Computed values

r²SCAN gives α-silver gallate (No. 166) (uniaxially strained by +2% along [11-20], zero transverse strain) a wavenumber of the lowest-lying optical phonon at the Brillouin zone centre (negative if imaginary) of 81.86 cm^-1.
SevenNet-0 (machine-learned potential) gives Ba6HfO8 (Fm-3m) a wavenumber of the lowest-lying optical phonon at the Brillouin zone centre (negative if imaginary) of 44.11 cm^-1.
LDA gives BaTa2Se6 (P-31m) a wavenumber of the lowest-lying optical phonon at the Brillouin zone centre (negative if imaginary) of -59.83 cm^-1.
GGA-PBEsol gives MgCd2Be2Te5 (No. 119) (+3.38% shear deformation between [001] and [110]) a wavenumber of the lowest-lying optical phonon at the Brillouin zone centre (negative if imaginary) of 29.36 cm^-1, a mean high-frequency relative permittivity of 7.674 and a long-wavelength index of refraction (isotropic average) of 2.770.